| crystal | system | functional | remark | result |
|---|---|---|---|---|
| a free-standing (-111) film of 5 cation layers cut from monoclinic (P21/c) HfO2 | with 2 H2O taken up on each face per 44 Å² cell | r2SCAN+rVV10 | not checked against measurements; sensitive to the arrangement of H; the k-mesh can miss a band edge | ionization energy averaged over both surfaces 6.52 eV; mean of the top- and bottom-surface EAs 1.88 eV; calculated band-gap energy (counting any surface states) 4.6 eV |
| β-N₄Si₃ | As atom occupying a Si lattice site (AsSi), energetically preferred configuration in each charge state | HSE06 | not checked against measurements | lowest principal value of the force dipole tensor at defect charge q = +1, Fermi level at the top of the valence band (positive when it dilates the crystal) 3.0 eV; elastic dipole P_mid (intermediate eigenvalue, positive for outward expansion of the crystal), charge +1, E_F = VBM 3.9 eV; largest principal value of the elastic dipole tensor in charge state +1 with the Fermi level at the VBM (positive for lattice expansion) 4.7 eV |
| graphite (0001) | one impact of a neutral 42 eV Ar atom, incidence along the surface normal, impact parameters of 0.08 Å and 1.36 Å with respect to two first-layer C atoms, surface temperature 0 K, depth counted downward from the top host atom | r2SCAN molecular dynamics | one trajectory, not a mean | depth of the incident particle at 50 fs -0.17 Å; depth of the incident particle at 83 fs -0.71 Å; depth of the incident particle at 96.4 fs -1.38 Å; depth of the incident particle at 107.9 fs -2.03 Å; depth of the incident particle at 118.8 fs -2.64 Å; depth of the incident particle at 130.6 fs -3.31 Å |
| clean Si(100)-p(2×2) with asymmetric dimers | etch step SF4(g) → F (on 1 Si) + SF3 (on 1 Si) (SF4 breaking its S-F bond), 1.18 nm² slab model | HSE06-D3(BJ)//r2SCAN+rVV10 | its k-points omit Γ, so the gap may be too wide | calculated energy gap E_g of the thin slab with its surface states prior to the reaction 0.80 eV; pre-reaction highest occupied energy level of the slab with respect to vacuum -5.50 eV; E_LUMO (slab, before reaction, vs. vacuum) -4.70 eV; calculated electronic gap of the thin slab model with surface-bound products, counting surface states 0.97 eV |
| amorphous In-Ga-Zn-O (In:Ga:Zn = 10:1:1) | In atom (neighbours O at 2.11, 2.11, 2.11, 2.23, 2.26 and 2.30 Å; nearest metal Ga at 3.02 Å; 5.13 Å from the defect) at an O vacancy (charge +1; the missing O was bonded to 2 In and 1 Ga; nearest metals Ga at 2.0 Å, In at 2.3 Å, In at 2.7 Å, Zn at 3.6 Å and Ga at 3.8 Å) | r2SCAN | a learned potential made the glass; this form is never the stable one in HSE06 | s-channel spin population in the atom's projector augmented-wave sphere 0.002 electrons; atomic p spin population (PAW sphere) 0.002 electrons; d-orbital spin population in the atom's PAW sphere 0.001 electrons |
| SiN:H (amorphous, H content 20 at.%, model Si₄₄N₆₂H₂₆) | reaction Si-N + H2O → Si-OH + H-N of one molecule with one Si-N bond, representative scissile bond of 1.71 Å, attacked Si center 4-fold coordinated by N, departing N 3-fold by Si, angled 111° and 131° from that bond | transition-state theory on r2SCAN+rVV10 | not checked against measurements; the glass is a bond-switching model; other bonds change too; the attacked bond doesn't fully break; no tunnelling or back reaction | common logarithm of the preexponential factor A in s⁻¹ (T = 900 °C, zero-point contribution included) 12.6 |
| the reaction cyclo[CH(O)CHCHCHCHCHCHCH]* + O* → cyclo[C(O)CHCHCHCHCHCHCH]* + OH* on Cu(111) | - | r2SCAN+rVV10//rev-vdW-DF2 | not checked against measurements | reaction energy at infinite separation of the adsorbed species -1.21 eV |
| a-InGaZnO₄ | O atom (bonded to 2 In, 1 Ga and 1 Zn at 1.87 to 2.35 Å), defect-free, melt-quenched sample 7 | HSE06 on r2SCAN geometries | such values missed their lab check; a learned potential made the glass | ¹⁷O quadrupolar coupling constant C_Q -2.45 MHz |